PBEsol (partly with r²SCAN force constants) + T-matrix and Boltzmann transport gives Sc on C's site in 4H-SiC (space group P63mc) (4H polytype, hexagonal (h) C site, charge +1, Sc relaxed off the site, like an interstitial beside a vacancy, no free-carrier scattering, 1e20 defects/cm³, averaged over directions) (remark: the same calculation in r2SCAN missed its lab check on dopants that give free carriers; from a small supercell, whose images affect the defect strongly) a κ_lat at 300 K with the defects modeled as pure mass disorder of 270 W/(m K).
RPBE gives a 2-atom Ag cluster on bare TiN(100) (lowest form found, unreacted with the surface) (remark: the same calculation in r2SCAN+rVV10 missed its lab check) a cluster binding energy per atom vs. separated adatoms on the surface (positive = bound) of 0.11 eV, a detachment energy of one atom to an isolated adatom of 0.22 eV, a formation energy per atom with respect to bulk metal of 0.95 eV and a cluster binding energy per atom with respect to atoms in vacuum (> 0 if bound) of 1.06 eV.